DFT results

amorphous-phase HfO2, reaction Hf-O + HBr → Hf-Br + H-O of one molecule with one Hf-O bond, for one 1.92 Å Hf–O bond chosen for its low-energy transition state, attacked Hf coordinated by 7 O, leaving O by 2 Hf, Hf–O–Hf angle 113°
functional: rev-vdW-DF2 on r2SCAN+rVV10 geometries
remark: the same calculation in r2SCAN+rVV10 missed its lab check on reaction energies; a learned potential made the glass; other bonds change too; the search is unsure in glasses with a metal; the molecule falls apart with no barrier; the attacked bond doesn't fully break
energy of the product minus that of the free molecule plus the empty glass: 0.02 eV

product complex of the gas-phase reaction HfI4 + Si(OCH3)(OSiH3)3 → Hf(OSi(OSiH3)3)I3 + CH3I, singlet; second reactant: a molecular model of a methoxy group; surface modeled: silica
functional: r2SCAN-D4//ωB97X-D3(BJ)
remark: not checked against measurements
enthalpy change from the free reactants at 298 K: -94.1 kJ/mol

alpha-quartz silica in P3221, complex of a Mg-for-Si substitution and a N-for-O substitution, charge +1, spin 1, about C1 symmetry, nucleus: O with 1 Si at 1.57 Å and 1 Mg at 1.84 Å, 2.86 Å from the atom with the most spin
functional: r2SCAN on HSE06 geometries
¹⁷O quadrupole coupling constant: -2.18 MHz
spin density integrated over the atom's Voronoi cell: 0.022 electrons

hydrolysis of the Si–F bond of Si(OH)F2-F in water, in neat water with 3 additional explicit waters, associative route
functional: LC-ωPBE-D3(BJ)/SMD//B3LYP-D4
remark: this method missed its lab check; the change with temperature is unreliable
log10 of the Eyring rate constant per bond (s⁻¹) in pure water at 80 °C: 6.8
log10 of the Eyring rate constant per bond (s⁻¹) in pure water at 160 °C: 6.5

bare (0001)-oriented cobalt surface, surface Co atom (bonded to 9 Co, and to Cl of the adsorbate; 0.1 Å above the adsorbate-free surface's top heavy atom; one of 7 alike) beside reacted Si2Cl6 (split into Cl3Si2 (on Co) and 3 × Cl (on Co)), θ = 1.19 nm⁻²
functional: RPBE ΔSCF on r2SCAN+rVV10 geometries
remark: its lab check passed, but had no case like this; other products may be lower; about the mean of a spin-split line
Co 2p3/2 core-level shift with respect to the substrate line: -0.28 eV

gas-phase reaction Zr(OEt)4 → ZrH(OEt)3 + MeCHO
functional: r2SCAN-D4//PBE0-D3(BJ)
remark: not checked against measurements
ΔH_298K for the reaction: 231.1 kJ/mol

single gas-phase pair of neutral Zn and Ga atoms, lowest-lying state found, rV(r)/(Z_1Z_2) in atomic units
functional: scalar-relativistic r2SCAN
remark: not checked against measurements
screening function φ(1.2 Å): 0.00346
screening function φ(1.3 Å): 0.00239
screening function φ(1.4 Å): 0.00168
screening function φ(1.5 Å): 0.00117
screening function φ(1.6 Å): 0.000795
screening function φ(1.8 Å): 0.000334

single gas-phase pair of neutral K and Ag atoms, lowest state found, impact parameter b = 0, vs. E_cm
functional: scalar-relativistic ωB97M-V
remark: not checked against measurements
minimum interatomic separation R_min in a collision at 1000 eV: 0.586 Å
minimum interatomic separation R_min in a collision at 3000 eV: 0.398 Å